Simulation summary

| Compound | Space group | Case | Theory | Electron work function [eV] |
|---|---|---|---|---|
| ZnSrSi(10-12) slab | P6_3/mmc, No. 194 | - | DFT (r2SCAN) | 3.40 |
| PbCdPtPd(010) slab | Cmcm, No. 63 | - | DFT (r2SCAN) | 4.07 |
| Ga3Ni2Li(110) slab | P4/mmm, No. 123 | without spin polarization | DFT (r2SCAN) | 4.16 |
| Heusler Pd2MnAl | Fm-3m | (221) surface | DFT (r2SCAN) | 4.19 |
| AgK2(11-28) slab | P6_3/mmc, No. 194 | - | r2SCAN+rVV10 | 2.31 |
| ordered CoGe0.5Si0.5(20-1) slab | P2_1, No. 4 | without spin polarization | DFT (r2SCAN) | 4.81 |
| Sc2TiN3 | C2/m | (131) surface | DFT (r2SCAN) | 2.39 |
| Cu15O8(10-11) slab | R-3m, No. 166 | - | DFT (r2SCAN) | 4.82 |